{"compound": "monoclinic ordered InP0.375As0.625", "space_group": "Pm, #6", "system": "Pm ordering, 50% unlike pairs", "method": "LDA", "remark": "doubtful: it includes the strain energy of another functional's geometry", "E − E(Pm order, 46% unlike pairs) [meV atom⁻¹]": -1.543}